DFT results

SnAs, (110) film, about 12 Å thick, with Al for the outermost Sn by r²SCAN (remark: doubtful) → density of states within about 0.2 eV of the Fermi level 0.366 states/eV per atom